DFT results

TiMo [Pmmm] (1 + 1 superlattice) was studied in r2SCAN, where its density of states within about 0.4 eV of the Fermi level equals 1.150 states/eV per atom.
beta-AuTi3 [Pm-3n] was studied in PBEsol+DMFT, where its largest lasting moment of a d shell in the paramagnet equals 0.200 μB, its largest instantaneous moment of a d shell equals 1.667 μB and its mass enhancement of the quasiparticles equals 1.224.